Computed values

Calculations on Rb2SeBr4 [I4/mmm] (+1% biaxial strain in the (110) plane) with rSCAN yield a volume of 38.9 Å³/atom.
With DFT-PBEsol, we obtain for BaPdSn [P6_3/mmc] a volume of 29.4 Å³/atom.
Calculations on Sr2Mn2OTe2F2 [I4/mmm] (-1% strain applied along the [110] axis) with r2SCAN+rVV10 yield a volume of 19.8 Å³/atom.
With HISS, we obtain for Rb2SiGeH6 [Pm] a volume of 18.7 Å³/atom.
Calculations on B3 MgSe ((001) biaxial strain, ε = +1.6%) with PET-OMat-S+D3(BJ) (machine-learned potential) yield a volume of 26.1 Å³/atom.
Calculations on Co5PtCu6 [P-62m] with MACE-MPA-0 (machine-learned potential) yield a volume of 11.9 Å³/atom.
With HSE06+D3(BJ), we obtain for AgAuS [P2_1/m] a volume of 21.3 Å³/atom.
Calculations on Ca2Au4ZnGaIn2 [C222] with DFT-PBEsol yield a volume of 21.4 Å³/atom.
With HISS+SOC, we obtain for InGa2Al3P6 [P3m1] a volume of 21.0 Å³/atom.
Calculations on Y2AsN [P4/mmm] with optB88-vdW yield a volume of 20.0 Å³/atom.
Calculations on IrB [P63/mmc] with PBEsol+SOC yield a volume of 10.3 Å³/atom.
Calculations on SrMgAu2Si2 [P-3m1] with DFT-HSE06 yield a volume of 20.3 Å³/atom.